{"compound": "melt-quenched amorphous InGaZnO4 (quench rate 270 K/ps)", "system": "Zn atom (with a share of the trapped electrons; neighbours O at 1.90, 1.96 and 2.00 Å; nearest metal Ga at 2.53 Å; 1.83 Å from the defect) at an O vacancy with one H 2.1 Å away (charge -1; as H on metal; the missing O was bonded to 1 Ga and 3 Zn; the metals nearest to the vacant site are Ga at 1.7 Å, Zn at 1.8 Å, Zn at 2.0 Å, Zn at 2.6 Å and Zn at 2.7 Å)", "method": "r2SCAN ΔSCF", "remark": "not checked against measurements; a learned potential made the glass; it may ionize in a larger cell; metals trap two of the electrons, and in HSE06 such forms are almost never as stable as charge +1; includes a lasting rearrangement of the glass; without the cell's charged background, about 0.2 eV higher per unit of positive charge", "Zn 2p binding energy relative to the average for zinc in the defect-free film [eV]": -1.06}
{"compound": "atomic H adsorbed on Si-terminated NbSi2(10-12) precovered with 7.8 CH3 per nm²", "system": "1.53 nm² cell", "method": "rev-vdW-DF2", "remark": "this method missed its lab check on clean surfaces; the surface itself rearranges; may include a further rebuilding of the surface", "formation energy E_f with respect to gaseous H2 [eV]": -0.51, "shift in adsorption energy vs. the clean surface (positive if weaker) [eV]": -0.06}
{"compound": "second intermediate in the aqueous cleavage of the Si-N bond of SiF3-N(SiH3)2 (a cluster model of silicon nitride) by H2O2 (keeping its O-O bond)", "system": "3 further explicit waters, etchant at 1 mol/L, associative path; at this point: adduct", "method": "B3LYP-D4/C-PCM", "Si–N distance to the leaving group [Å]": 1.739, "length of the new Si-O bond [Å]": 1.688, "∠(new bond, bond to LG) [°]": 123}
{"compound": "a-InZnO (In:Zn = 2:1)", "system": "Zn atom (bonded to 4 O; 3.30 Å from the defect) at interstitial H (charge -1; as H on metal; nearest metals Zn at 1.7 Å, In at 1.9 Å, In at 2.7 Å, In at 3.1 Å and In at 3.2 Å)", "method": "r2SCAN meta-GGA", "remark": "not checked against measurements; a learned potential made the glass; usually not the lowest form at this charge; without the cell's charged background, about 0.2 eV higher per unit of positive charge; with the core hole its sign may differ", "initial-state contribution to the Zn 1s binding energy shift from the average over Zn atoms in the defect-free film [eV]": 0.19, "Zn 1s BE shift (initial state only, same atom, defective minus pristine) [eV]": 0.03}
{"compound": "α-quartz SiO2", "space_group": "P3221", "system": "S on O's site next to Zr on Si's site, charge -1, spin 1/2, about C1 symmetry, nucleus: Zr with 3 O at 1.97 to 2.00 Å and 1 S at 2.47 Å, part of the defect and with the most spin", "method": "PBEsol on HSE06 geometries", "remark": "not checked against measurements", "quadrupolar coupling constant of ⁹¹Zr [MHz]": -46.8}
{"compound": "single Na atom adsorbed on monolayer 1T-ZrS2", "method": "r2SCAN+rVV10", "remark": "may depend on the cell and k-mesh", "shortest adatom–S bond length at the global-minimum site [Å]": 2.74, "adatom height at the lowest-energy site, relative to the outermost atom of the clean surface [Å]": 1.74, "Bader charge at the most stable site [e]": 0.90, "absolute Hirshfeld spin moment of the adatom at its most stable site [μ_B]": 0.00}
{"compound": "As on Ga's site near the interface of HfO2 on GaAs(110)", "system": "1.1 Å into the GaAs from interface 2, the lower (110) face of GaAs against HfO2, at a site bonded to 3 As + 1 O", "method": "HISS", "remark": "one site in one model; a metastable level in HSE06; includes a wider rearrangement of the stack; the defect moves or rebonds away from this site; not converged with the cell's size; the same calculation in HSE06 missed its lab check", "trap energy ET − EV for the -1/-2 transition, with respect to the GaAs valence band [eV]": 0.85}
{"compound": "a-GaZnO (Ga:Zn = 5:1)", "system": "Ga atom (bonded to 4 O at 1.83 to 1.87 Å) (the 2nd highest in coupling of 3 such), pristine, quenched model 7", "method": "r2SCAN with semicore states", "remark": "such values missed their lab check; a learned potential made the glass", "⁷¹Ga NMR quadrupolar coupling parameter C_Q [MHz]": -9.5}
{"compound": "diamond cubic Si", "space_group": "Fd-3m", "system": "interstitial Si, net spin 0 μB at charge 0 and 1 μB at charge -1", "method": "HISS", "remark": "this method missed its lab check", "ε(0/−) − Ev [eV]": 1.36, "Ec − ε(0/−) [eV]": 0.06}
{"compound": "rhombohedral LaAlO3", "space_group": "R-3c", "system": "Ca on La's site next to N on O's site, charge +2, atom: N with 2 O at 1.51 Å, 1 Al at 1.84 Å, 1 Ca at 2.29 Å and 3 La at 3.17 to 3.24 Å, part of the defect", "method": "PBEsol ΔSCF on r2SCAN geometries", "remark": "such values missed their lab check", "ΔEB(N 1s) relative to N_O (q = -1) [eV]": 6.16}
{"compound": "gaseous Sc(NMe2)3", "system": "name: tris(dimethylamido)scandium", "method": "binary-encounter-Bethe (BEB) theory on Hartree-Fock orbitals with an ωB97M-V threshold", "remark": "not checked against measurements", "σ_max (total electron-impact ionization) [Å²]": 27.2, "energy of the electron-impact ionisation cross-section maximum [eV]": 76}
{"compound": "zinc-blende GaAs", "space_group": "F-43m", "system": "S on As's site next to interstitial H, charge +1, spin 1/2, about C3v symmetry, nucleus: S with 1 H at 1.60 Å and 3 Ga at 2.45 Å, part of the defect and with the most spin", "method": "HSE06 hybrid DFT", "remark": "this charge is never the stable one; the isotropic part lacks core polarization", "smallest-magnitude principal component of A(³³S) [MHz]": 52.3, "intermediate-magnitude principal value of the ³³S hyperfine tensor [MHz]": 52.3, "sulfur-33 hyperfine interaction principal value of greatest magnitude [MHz]": 151}
{"compound": "amorphous Ga2O3", "system": "O atom (bonded to 3 Ga; to 4 Ga without the defect; 3.62 Å from the defect) at an O vacancy (charge +2; the missing O was bonded to 2 Ga; nearest metals Ga at 2.5 Å, Ga at 2.9 Å, Ga at 3.2 Å, Ga at 3.4 Å and Ga at 3.6 Å)", "method": "HSE06 on r2SCAN geometries", "remark": "such values missed their lab check; a learned potential made the glass; includes a lasting rearrangement of the glass", "¹⁷O NMR quadrupolar coupling parameter C_Q [MHz]": 6.58}
{"compound": "amorphous InGaZnO_x (In/Ga/Zn molar ratio 3/1/1)", "system": "In atom (bonded to 5 O; 3.23 Å from the defect) at an O vacancy with one H 3.9 Å away (charge -1; as H on metal; the missing O was bonded to 2 In and 1 Zn; the metals nearest to the vacant site are Ga at 1.1 Å, Zn at 1.8 Å, Zn at 2.0 Å, In at 3.3 Å and Zn at 3.4 Å)", "method": "LAK on r2SCAN geometries", "remark": "such values missed their lab check, which had only other elements; a learned potential made the glass; it may ionize in a larger cell; metals trap two of the electrons, and in HSE06 such forms are almost never as stable as charge +1", "¹¹⁵In quadrupole coupling C_Q (eQV_zz/h) [MHz]": 171}
{"compound": "a-InZnO (In:Zn = 1:2)", "system": "O atom (bonded to 2 In and 2 Zn; 3.04 Å from the defect) at an O vacancy with one H 2.4 Å away (charge -1; as H on metal; the missing O was bonded to 2 In and 2 Zn; the metals nearest to the vacant site are In at 1.8 Å, Zn at 2.2 Å, In at 2.4 Å, Zn at 2.4 Å and Zn at 3.5 Å)", "method": "r2SCAN meta-GGA", "remark": "such values missed their lab check; a learned potential made the glass; it may ionize in a larger cell; metals trap two of the electrons, and in HSE06 such forms are almost never as stable as charge +1", "¹⁷O NMR quadrupolar coupling parameter C_Q [MHz]": 1.94, "electric-field-gradient (EFG) asymmetry η": 0.52}
{"compound": "3C-SiC", "space_group": "F-43m", "system": "Ru on Si's site, 3C polytype, charge +1, spin 1/2, about D2d symmetry, nucleus: Si with 4 C at 1.88 to 1.92 Å, 3.11 Å from the atom with the most spin, mean of 4 alike", "method": "DD-PBE0 on HSE06 geometries", "remark": "the isotropic part lacks core polarization", "²⁹Si isotropic hf coupling (Axx + Ayy + Azz)/3 [MHz]": -35.0, "anisotropic ²⁹Si hyperfine constant b (A∥ = a + 2b) [MHz]": -4.65}
{"compound": "diamond(100)-(2×1), with one H on each dimer atom, after replacing 7.9 H per nm² by Cl", "system": "1.01 nm² cell", "method": "r2SCAN+rVV10", "remark": "from a provisional projection", "mean ICOHP per Cl–C bond, added Cl with 1 C neighbours [eV]": -8.17, "average covalent bond order ICOBI between Cl and C for newly added Cl bonded to 1 C": 0.96}
{"compound": "monoclinic HfO2 (-111) surface after fluorination (18.3 × 10¹⁴ F atoms/cm²)", "system": "surface F atom (bonded to 2 Hf; 1.3 Å below the adsorbate-free surface's top heavy atom) beside intact adsorbed Si(OEt)4, areal coverage of 0.76 per square nanometer", "method": "r2SCAN on r2SCAN+rVV10 geometries", "remark": "the surface is metastable, as it has a lower form; a bond of the surface opens", "ground-state partial charge on F from Bader analysis [e]": -0.71, "q_Bader(F) with the core hole (hole charge included) [e]": 0.01}
{"compound": "zinc-blende gallium phosphide", "space_group": "#216", "system": "H(i)-V(Ga) pair, charge -1, spin 1/2, about Cs symmetry, nucleus: Ga with 4 P at 2.35 to 2.38 Å, 2.35 Å from the atom with the most spin", "method": "DD-PBE0 on HSE06 geometries", "remark": "the isotropic part lacks core polarization", "⁶⁹Ga isotropic hyperfine coupling [MHz]": -44.7, "anisotropic part (A∥ − a_iso)/2 of the ⁶⁹Ga hyperfine interaction [MHz]": -1.32}
{"compound": "(111) superlattice composed of the perovskites BaTiO3 and BaSnO3", "system": "(m, n) = (3, 1) cation planes, relaxed to stress σ = 0, SG R-3m, pc axes a ≤ b ≤ c, single domain, T = 0 K, const. strain", "method": "DFT-LDA", "remark": "the same calculation in r2SCAN+rVV10 missed its lab check; functionals disagree on whether it's polar", "out-of-plane εr between E = ±1 MV/cm": 78.8, "polarization change ΔP⊥ under 1 MV/cm applied normal to the layers [μC/cm²]": 6.89, "stored energy density at an out-of-plane field of 1 MV/cm [J/cm³]": 3.39}
{"compound": "amorphous InGaZnO_x (In/Ga/Zn molar ratio 5/1/6)", "system": "O atom (bonded to 1 In and 3 Zn; 2.11 Å from the defect) at interstitial H (charge +1; as a hydroxyl; nearest metals Zn at 2.5 Å, Zn at 2.5 Å, Zn at 2.5 Å, Zn at 2.6 Å and Zn at 2.8 Å)", "method": "r2SCAN meta-GGA", "remark": "such values missed their lab check; a learned potential made the glass; includes a lasting rearrangement of the glass", "¹⁷O NMR quadrupolar coupling parameter C_Q [MHz]": -2.09, "electric-field-gradient (EFG) asymmetry η": 0.65}
{"compound": "ZB indium phosphide", "system": "P(In)-Be(In) pair, charge +1, Cs symmetry, local vibrational mode: the 8th highest of 14 found about its light atoms, mostly of atoms other than the defect's Be and P, in a phonon gap", "method": "r2SCAN meta-GGA", "remark": "further local modes may be missing; the cell may be too small", "fractional contribution to the mode kinetic energy from one P neighbor 2.29 Å from the defect's P": 0.39, "fractional contribution to the mode's kinetic energy from one P neighbor 2.27 Å from the defect P (top contributor of 2 such neighbors)": 0.21, "mode KE fraction on a P neighbor at 2.27 Å from the defect P (lower value of 2 such neighbors)": 0.20, "fractional contribution to the mode kinetic energy from one P neighbor 2.28 Å from the defect's P": 0.08}
{"compound": "amorphous InGaZnO_x (In/Ga/Zn molar ratio 3/1/2)", "system": "In atom (neighbours O at 2.11, 2.12, 2.14 and 2.19 Å; H at 1.82 Å; nearest metal Zn at 2.95 Å; 1.82 Å from the defect) at interstitial H (charge -1; as H on metal; nearest metals In at 1.8 Å, Zn at 2.0 Å, Ga at 2.7 Å, In at 2.8 Å and Zn at 2.9 Å)", "method": "r2SCAN ΔSCF", "remark": "not checked against measurements; a learned potential made the glass; usually not the lowest form at this charge; includes a lasting rearrangement of the glass; without the cell's charged background, about 0.2 eV higher per unit of positive charge", "In 3d binding energy relative to the average for indium in the defect-free film [eV]": -0.13}
{"compound": "near-interface Si dangling bond (three N neighbours) with an extra F, Si3N4 on polar-face Al0.25Ga0.75N", "system": "a-Si3N4/Al0.25Ga0.75N(000-1) N-face, interface 2, 1.0 Å into the a-Si3N4", "method": "r2SCAN meta-GGA", "remark": "one site in one model; shallow levels aren't counted; a lower structure may be missing; the carrier is trapped on other atoms nearby", "stable charge state at the VBM of Al0.25Ga0.75N [e]": 1, "charge state with the lowest formation energy for EF at the CBM of Al0.25Ga0.75N [e]": 0.00}